oxygen vacancy in amorphous mixed In–W oxide, metal ratio In:W = 14:1, average of 3 O sites with 2 nearest-neighbor In by HSE06 (remark: a learned potential made the glass; probably too shallow; leaves out levels buried in the valence band; some of its traps are shallow in r2SCAN, and may ionise in a larger cell) → filled Kohn-Sham defect level relative to the conduction band minimum (charge 0) -0.79 eV
oxygen vacancy point defect in non-crystalline SnO2, average of 16 O sites with 3 nearest-neighbor Sn by HSE06 (remark: a learned potential made the glass; probably too shallow; leaves out levels buried in the valence band; some of its traps are shallow in r2SCAN, and may ionise in a larger cell) → filled Kohn-Sham defect level relative to the conduction band minimum (charge 0) -0.88 eV